| formula | space group | case | functional | remark | result |
|---|---|---|---|---|---|
| cubic TaC (tantalum(IV) carbide) | F$\bar{4}$3m | - | DFT-PBE | - | C$_{44}$ 84.97 GPa |
| orthorhombic Ge$_{3}$HfO$_{8}$ | Immm | +0.75% axial strain in the [010] direction | DFT-PBEsol | doubtful | computed direct band gap 1.570 eV |
| rhombohedral K$_{2}$Br$_{3}$ | R$\bar{3}$c | at a pressure of 2 GPa | DFT-PBEsol | doubtful | N(E) within ~0.2 eV of E$_{F}$ 0.648 states/eV per atom |
| TiSTe | - | 2D form, both in-plane lattice constants changed by +2% | DFT-r2SCAN | - | total energy per atom referenced to zero strain 5.805 meV atom⁻¹; mean in-plane 2D stress (positive = tensile) 1.532 N/m |